Calculations on Zn on Si's site in 3C-SiC [F-43m] (neutral, 2 unpaired electrons, 1e20 defects/cm³) with PBEsol (partly with r2SCAN force constants) + T-matrix and Boltzmann transport (remark: the same calculation in r2SCAN missed its lab check; leaves out scattering by the defect's spin or reorientation; rough, as its spin state depends on the k-points) yield an average phonon-defect scattering rate at 2 THz due to the mass difference only of 0.15 ns⁻¹, an average phonon-defect scattering rate at 3 THz due to the mass difference only of 0.97 ns⁻¹, an average phonon-defect scattering rate at 4 THz due to the mass difference only of 4.5 ns⁻¹, an average phonon-defect scattering rate at 6 THz due to the mass difference only of 77 ns⁻¹, an average phonon-defect scattering rate at 8 THz due to the mass difference only of 95 ns⁻¹ and an average phonon-defect scattering rate at 12 THz due to the mass difference only of 45 ns⁻¹.
With PBEsol (partly with r2SCAN force constants) + T-matrix and Boltzmann transport, we obtain for a substitutional As impurity at the O site in α-aluminum oxide [R-3c] (1E20 defects/cm3 of charge +5, As shifted off its lattice site (interstitial-like, adjacent vacancy), phonon scattering by carriers not included) (remark: the same calculation in r2SCAN missed its lab check on dopants that give free carriers; rough, as an atom is too loosely held to be harmonic) an average phonon-defect scattering rate at 2 THz due to the mass difference only of 0.45 ns⁻¹, an average phonon-defect scattering rate at 3 THz due to the mass difference only of 3.2 ns⁻¹, an average phonon-defect scattering rate at 4 THz due to the mass difference only of 19 ns⁻¹, an average phonon-defect scattering rate at 6 THz due to the mass difference only of 120 ns⁻¹, an average phonon-defect scattering rate at 8 THz due to the mass difference only of 63 ns⁻¹ and an average phonon-defect scattering rate at 12 THz due to the mass difference only of 31 ns⁻¹.
With HSE06 (partly with r2SCAN force constants) + T-matrix and Boltzmann transport, we obtain for As on Sn's site in rutile SnO2 [P42/mnm] (charge +1, no free-carrier scattering, 1e20 defects/cm³) (remark: the same calculation in r2SCAN missed its lab check on dopants that give free carriers) an average phonon-defect scattering rate at 1.5 THz due to the mass difference only of 0.11 ns⁻¹, an average phonon-defect scattering rate at 2 THz due to the mass difference only of 0.37 ns⁻¹, an average phonon-defect scattering rate at 3 THz due to the mass difference only of 2.6 ns⁻¹, an average phonon-defect scattering rate at 4 THz due to the mass difference only of 15 ns⁻¹, an average phonon-defect scattering rate at 6 THz due to the mass difference only of 26 ns⁻¹ and an average phonon-defect scattering rate at 8 THz due to the mass difference only of 17 ns⁻¹.
Calculations on a substitutional Na impurity at the Ga site in monoclinic gallium(III) oxide (1×10²⁰ defects per cm³ on octahedral gallium sites, each of charge -2, ignoring scattering by free electrons and holes) with r2SCAN + T-matrix and Boltzmann transport (remark: this method missed its lab check on dopants that give free carriers; the longest shear waves are probably too slow) yield an average phonon-defect scattering rate at 1 THz due to the mass difference only of 0.034 ns⁻¹.
With PBEsol (partly with r2SCAN force constants) + T-matrix and Boltzmann transport, we obtain for a Mg substitutional in Si (silicon) (net charge -2 per defect, number density 1 x 10^20/cm^3, scattering by free charge carriers excluded) (remark: the same calculation in r2SCAN missed its lab check on dopants that give free carriers) an average phonon-defect scattering rate at 1 THz due to the mass difference only of 0.00059 ns⁻¹, an average phonon-defect scattering rate at 1.5 THz due to the mass difference only of 0.0032 ns⁻¹, an average phonon-defect scattering rate at 2 THz due to the mass difference only of 0.011 ns⁻¹, an average phonon-defect scattering rate at 3 THz due to the mass difference only of 0.14 ns⁻¹, an average phonon-defect scattering rate at 4 THz due to the mass difference only of 0.79 ns⁻¹ and an average phonon-defect scattering rate at 6 THz due to the mass difference only of 1.2 ns⁻¹.
With HSE06 (partly with r2SCAN force constants) + T-matrix and Boltzmann transport, we obtain for a substitutional Mg impurity at the Al site in AlAs (aluminum arsenide) (net charge -1 per defect, number density 1 x 10^20/cm^3, scattering by free charge carriers excluded) (remark: the same calculation in r2SCAN missed its lab check on dopants that give free carriers) an average phonon-defect scattering rate at 0.5 THz due to the mass difference only of 2e-05 ns⁻¹, an average phonon-defect scattering rate at 1 THz due to the mass difference only of 0.00036 ns⁻¹, an average phonon-defect scattering rate at 1.5 THz due to the mass difference only of 0.0022 ns⁻¹, an average phonon-defect scattering rate at 2 THz due to the mass difference only of 0.0099 ns⁻¹, an average phonon-defect scattering rate at 3 THz due to the mass difference only of 0.11 ns⁻¹ and an average phonon-defect scattering rate at 4 THz due to the mass difference only of 0.11 ns⁻¹.
Calculations on a substitutional W impurity at the Al site in zinc-blende aluminium phosphide [F-43m] (1 × 10^20 defects per cm^3, each with charge +1 and 2 unpaired electrons, no phonon scattering by free carriers) with PBEsol (partly with r2SCAN force constants) + T-matrix and Boltzmann transport (remark: the same calculation in r2SCAN missed its lab check on dopants that give free carriers; leaves out scattering by the defect's spin or reorientation) yield an average phonon-defect scattering rate at 1 THz due to the mass difference only of 2.3 ns⁻¹, an average phonon-defect scattering rate at 1.5 THz due to the mass difference only of 31 ns⁻¹, an average phonon-defect scattering rate at 2 THz due to the mass difference only of 450 ns⁻¹, an average phonon-defect scattering rate at 3 THz due to the mass difference only of 69 ns⁻¹, an average phonon-defect scattering rate at 4 THz due to the mass difference only of 48 ns⁻¹ and an average phonon-defect scattering rate at 6 THz due to the mass difference only of 46 ns⁻¹.
With r2SCAN + T-matrix and Boltzmann transport, we obtain for a substitutional F impurity at the As site in c-boron arsenide (defect charge -1, spin moment 1 μB, off-site F configuration, n_def = 1×10²⁰ cm⁻³, scattering by free carriers excluded) (remark: this method missed its lab check on dopants that give free carriers; leaves out scattering by the defect's spin or reorientation) an average phonon-defect scattering rate at 1.5 THz due to the mass difference only of 0.12 ns⁻¹, an average phonon-defect scattering rate at 2 THz due to the mass difference only of 0.36 ns⁻¹, an average phonon-defect scattering rate at 3 THz due to the mass difference only of 1.8 ns⁻¹, an average phonon-defect scattering rate at 4 THz due to the mass difference only of 6.1 ns⁻¹, an average phonon-defect scattering rate at 6 THz due to the mass difference only of 36 ns⁻¹ and an average phonon-defect scattering rate at 8 THz due to the mass difference only of 58 ns⁻¹.
With r2SCAN + T-matrix and Boltzmann transport, we obtain for a substitutional O impurity at the As site in InAs (indium(III) arsenide) (net charge +1 per defect, number density 1 x 10^20/cm^3, scattering by free charge carriers excluded) (remark: this method missed its lab check on dopants that give free carriers; the host's gap nearly or wholly closes in this functional; rough, as an atom is too loosely held to be harmonic) an average phonon-defect scattering rate at 0.5 THz due to the mass difference only of 0.016 ns⁻¹, an average phonon-defect scattering rate at 1 THz due to the mass difference only of 0.34 ns⁻¹, an average phonon-defect scattering rate at 1.5 THz due to the mass difference only of 3.8 ns⁻¹ and an average phonon-defect scattering rate at 2 THz due to the mass difference only of 7.3 ns⁻¹.
Calculations on a substitutional Mo impurity at the Hf site in baddeleyite-type hafnia (net charge +2 per defect, number density 1 x 10^20/cm^3, scattering by free charge carriers excluded) with r2SCAN + T-matrix and Boltzmann transport (remark: this method missed its lab check on dopants that give free carriers; the host's anharmonic force constants fit less well than usual) yield an average phonon-defect scattering rate at 1.5 THz due to the mass difference only of 0.25 ns⁻¹, an average phonon-defect scattering rate at 2 THz due to the mass difference only of 0.83 ns⁻¹, an average phonon-defect scattering rate at 3 THz due to the mass difference only of 5.8 ns⁻¹, an average phonon-defect scattering rate at 4 THz due to the mass difference only of 23 ns⁻¹, an average phonon-defect scattering rate at 6 THz due to the mass difference only of 36 ns⁻¹ and an average phonon-defect scattering rate at 8 THz due to the mass difference only of 51 ns⁻¹.
With r2SCAN + T-matrix and Boltzmann transport, we obtain for a Sn substitutional in cubic C (carbon) [Fd-3m] (neutral point defects, number density 1·10²⁰ cm⁻³) (remark: this method missed its lab check) an average phonon-defect scattering rate at 4 THz due to the mass difference only of 6.2 ns⁻¹, an average phonon-defect scattering rate at 6 THz due to the mass difference only of 110 ns⁻¹, an average phonon-defect scattering rate at 8 THz due to the mass difference only of 920 ns⁻¹, an average phonon-defect scattering rate at 12 THz due to the mass difference only of 110 ns⁻¹, an average phonon-defect scattering rate at 16 THz due to the mass difference only of 60 ns⁻¹ and an average phonon-defect scattering rate at 24 THz due to the mass difference only of 76 ns⁻¹.
Calculations on a substitutional H impurity at the O site in rhombohedral ZnInGaO4 (indium gallium zinc oxide) [R3m] (ordered configuration, Ga1Zn3-coordinated O site, defect charge +1, 1×10²⁰ defects per cm³, scattering by free carriers not included) with r2SCAN + T-matrix and Boltzmann transport (remark: this method missed its lab check on dopants that give free carriers; the real, disordered material conducts heat much less well) yield an average phonon-defect scattering rate at 0.5 THz due to the mass difference only of 0.00026 ns⁻¹, an average phonon-defect scattering rate at 1 THz due to the mass difference only of 0.0041 ns⁻¹, an average phonon-defect scattering rate at 1.5 THz due to the mass difference only of 0.020 ns⁻¹, an average phonon-defect scattering rate at 2 THz due to the mass difference only of 0.066 ns⁻¹, an average phonon-defect scattering rate at 3 THz due to the mass difference only of 0.47 ns⁻¹ and an average phonon-defect scattering rate at 4 THz due to the mass difference only of 0.92 ns⁻¹.
Calculations on N on P's site in zinc-blende InP [F-43m] (neutral, 1e20 defects/cm³) with r2SCAN + T-matrix and Boltzmann transport (remark: this method missed its lab check) yield an average phonon-defect scattering rate at 0.5 THz due to the mass difference only of 0.0011 ns⁻¹, an average phonon-defect scattering rate at 1 THz due to the mass difference only of 0.021 ns⁻¹, an average phonon-defect scattering rate at 1.5 THz due to the mass difference only of 0.18 ns⁻¹, an average phonon-defect scattering rate at 2 THz due to the mass difference only of 0.92 ns⁻¹ and an average phonon-defect scattering rate at 3 THz due to the mass difference only of 0.74 ns⁻¹.
Calculations on a substitutional Br impurity at the N site in AlN (aluminum nitride) (net charge +2 per defect, number density 1 x 10^20/cm^3, scattering by free charge carriers excluded) with PBEsol (partly with r2SCAN force constants) + T-matrix and Boltzmann transport (remark: the same calculation in r2SCAN missed its lab check on dopants that give free carriers) yield an average phonon-defect scattering rate at 2 THz due to the mass difference only of 0.99 ns⁻¹, an average phonon-defect scattering rate at 3 THz due to the mass difference only of 7.2 ns⁻¹, an average phonon-defect scattering rate at 4 THz due to the mass difference only of 42 ns⁻¹, an average phonon-defect scattering rate at 6 THz due to the mass difference only of 160 ns⁻¹, an average phonon-defect scattering rate at 8 THz due to the mass difference only of 61 ns⁻¹ and an average phonon-defect scattering rate at 12 THz due to the mass difference only of 100 ns⁻¹.
Calculations on a substitutional Sb impurity at the B site in c-boron nitride (1 × 10²⁰ cm⁻³ defects in the +1 charge state, 1 unpaired electron each, excluding scattering by free carriers) with r2SCAN + T-matrix and Boltzmann transport (remark: this method missed its lab check on dopants that give free carriers; leaves out scattering by the defect's spin or reorientation) yield an average phonon-defect scattering rate at 3 THz due to the mass difference only of 2.8 ns⁻¹, an average phonon-defect scattering rate at 4 THz due to the mass difference only of 15 ns⁻¹, an average phonon-defect scattering rate at 6 THz due to the mass difference only of 660 ns⁻¹, an average phonon-defect scattering rate at 8 THz due to the mass difference only of 250 ns⁻¹, an average phonon-defect scattering rate at 12 THz due to the mass difference only of 66 ns⁻¹ and an average phonon-defect scattering rate at 16 THz due to the mass difference only of 57 ns⁻¹.
Calculations on Cl on P's site in zinc-blende BP [F-43m] (charge +2, no free-carrier scattering, 1e20 defects/cm³) with r2SCAN + T-matrix and Boltzmann transport (remark: this method missed its lab check on dopants that give free carriers) yield an average phonon-defect scattering rate at 1.5 THz due to the mass difference only of 0.00073 ns⁻¹, an average phonon-defect scattering rate at 2 THz due to the mass difference only of 0.0024 ns⁻¹, an average phonon-defect scattering rate at 3 THz due to the mass difference only of 0.013 ns⁻¹, an average phonon-defect scattering rate at 4 THz due to the mass difference only of 0.048 ns⁻¹, an average phonon-defect scattering rate at 6 THz due to the mass difference only of 0.43 ns⁻¹ and an average phonon-defect scattering rate at 8 THz due to the mass difference only of 2.5 ns⁻¹.
With PBEsol (partly with r2SCAN force constants) + T-matrix and Boltzmann transport, we obtain for Nb on Mg's site in MgO [Fm-3m] (charge +3, no free-carrier scattering, 1e20 defects/cm³) (remark: the same calculation in r2SCAN missed its lab check on dopants that give free carriers) an average phonon-defect scattering rate at 2 THz due to the mass difference only of 1.1 ns⁻¹, an average phonon-defect scattering rate at 3 THz due to the mass difference only of 11 ns⁻¹, an average phonon-defect scattering rate at 4 THz due to the mass difference only of 120 ns⁻¹, an average phonon-defect scattering rate at 6 THz due to the mass difference only of 92 ns⁻¹, an average phonon-defect scattering rate at 8 THz due to the mass difference only of 28 ns⁻¹ and an average phonon-defect scattering rate at 12 THz due to the mass difference only of 19 ns⁻¹.
Calculations on a substitutional Sc impurity at the Zn site in ZnO (zinc(II) oxide) (net charge +1 per defect, number density 1 x 10^20/cm^3, scattering by free charge carriers excluded) with PBEsol (partly with r2SCAN force constants) + T-matrix and Boltzmann transport (remark: the same calculation in r2SCAN missed its lab check on dopants that give free carriers; the longest shear waves are probably too slow) yield an average phonon-defect scattering rate at 0.5 THz due to the mass difference only of 0.0012 ns⁻¹ and an average phonon-defect scattering rate at 1 THz due to the mass difference only of 0.018 ns⁻¹.
Calculations on a substitutional Ru impurity at the Ga site in GaN (gallium(III) nitride) (net charge +1 per defect, number density 1 x 10^20/cm^3, scattering by free charge carriers excluded) with PBEsol (partly with r2SCAN force constants) + T-matrix and Boltzmann transport (remark: the same calculation in r2SCAN missed its lab check on dopants that give free carriers; from a small supercell, whose images affect the defect strongly) yield an average phonon-defect scattering rate at 1 THz due to the mass difference only of 0.010 ns⁻¹, an average phonon-defect scattering rate at 1.5 THz due to the mass difference only of 0.057 ns⁻¹, an average phonon-defect scattering rate at 2 THz due to the mass difference only of 0.21 ns⁻¹, an average phonon-defect scattering rate at 3 THz due to the mass difference only of 1.8 ns⁻¹, an average phonon-defect scattering rate at 4 THz due to the mass difference only of 15 ns⁻¹ and an average phonon-defect scattering rate at 6 THz due to the mass difference only of 12 ns⁻¹.
With PBEsol (partly with r2SCAN force constants) + T-matrix and Boltzmann transport, we obtain for a Zn substitutional in Ge (germanium) (net charge -2 per defect, number density 1 x 10^20/cm^3, scattering by free charge carriers excluded) (remark: the same calculation in r2SCAN missed its lab check on dopants that give free carriers; the host's gap nearly or wholly closes in this functional; sensitive to a small gap between the defect's levels) an average phonon-defect scattering rate at 0.5 THz due to the mass difference only of 0.00014 ns⁻¹, an average phonon-defect scattering rate at 1 THz due to the mass difference only of 0.0026 ns⁻¹, an average phonon-defect scattering rate at 1.5 THz due to the mass difference only of 0.023 ns⁻¹, an average phonon-defect scattering rate at 2 THz due to the mass difference only of 0.19 ns⁻¹, an average phonon-defect scattering rate at 3 THz due to the mass difference only of 0.39 ns⁻¹ and an average phonon-defect scattering rate at 4 THz due to the mass difference only of 0.090 ns⁻¹.
Calculations on Sn on Si's site in beta-Si3N4 [P63/m] (charge -2, Sn relaxed off the site, like an interstitial beside a vacancy, no free-carrier scattering, 1e20 defects/cm³) with HSE06 (partly with r2SCAN force constants) + T-matrix and Boltzmann transport (remark: the same calculation in r2SCAN missed its lab check on dopants that give free carriers; this method makes the pure crystal's conductivity far too high) yield an average phonon-defect scattering rate at 2 THz due to the mass difference only of 1.8 ns⁻¹, an average phonon-defect scattering rate at 3 THz due to the mass difference only of 17 ns⁻¹, an average phonon-defect scattering rate at 4 THz due to the mass difference only of 68 ns⁻¹, an average phonon-defect scattering rate at 6 THz due to the mass difference only of 190 ns⁻¹, an average phonon-defect scattering rate at 8 THz due to the mass difference only of 90 ns⁻¹ and an average phonon-defect scattering rate at 12 THz due to the mass difference only of 66 ns⁻¹.
Calculations on a substitutional Mo impurity at the Ga site in GaP (gallium(III) phosphide) (1 × 10^20 defects per cm^3, each with charge +1 and 2 unpaired electrons, no phonon scattering by free carriers) with r2SCAN + T-matrix and Boltzmann transport (remark: this method missed its lab check on dopants that give free carriers; leaves out scattering by the defect's spin or reorientation) yield an average phonon-defect scattering rate at 0.5 THz due to the mass difference only of 0.0013 ns⁻¹, an average phonon-defect scattering rate at 1 THz due to the mass difference only of 0.025 ns⁻¹, an average phonon-defect scattering rate at 1.5 THz due to the mass difference only of 0.18 ns⁻¹, an average phonon-defect scattering rate at 2 THz due to the mass difference only of 1.0 ns⁻¹ and an average phonon-defect scattering rate at 3 THz due to the mass difference only of 14 ns⁻¹.
Calculations on Mn on Ge's site in zinc-blende GeSi [F-43m] (ordered model, neutral, 3 unpaired electrons, 1e20 defects/cm³) with HSE06 (partly with r2SCAN force constants) + T-matrix and Boltzmann transport (remark: the same calculation in r2SCAN missed its lab check; leaves out scattering by the defect's spin or reorientation; rough, as its electronic state depends on the k-points; the real, disordered material conducts heat much less well) yield an average phonon-defect scattering rate at 0.5 THz due to the mass difference only of 0.00056 ns⁻¹, an average phonon-defect scattering rate at 1 THz due to the mass difference only of 0.0094 ns⁻¹, an average phonon-defect scattering rate at 1.5 THz due to the mass difference only of 0.053 ns⁻¹, an average phonon-defect scattering rate at 2 THz due to the mass difference only of 0.21 ns⁻¹, an average phonon-defect scattering rate at 3 THz due to the mass difference only of 2.8 ns⁻¹ and an average phonon-defect scattering rate at 4 THz due to the mass difference only of 7.4 ns⁻¹.
With r2SCAN + T-matrix and Boltzmann transport, we obtain for a substitutional O impurity at the As site in GaAs (gallium(III) arsenide) (net charge +1 per defect, number density 1 x 10^20/cm^3, scattering by free charge carriers excluded) (remark: this method missed its lab check on dopants that give free carriers) an average phonon-defect scattering rate at 0.5 THz due to the mass difference only of 0.0076 ns⁻¹, an average phonon-defect scattering rate at 1 THz due to the mass difference only of 0.13 ns⁻¹, an average phonon-defect scattering rate at 1.5 THz due to the mass difference only of 0.75 ns⁻¹, an average phonon-defect scattering rate at 2 THz due to the mass difference only of 4.0 ns⁻¹, an average phonon-defect scattering rate at 3 THz due to the mass difference only of 19 ns⁻¹ and an average phonon-defect scattering rate at 4 THz due to the mass difference only of 6.4 ns⁻¹.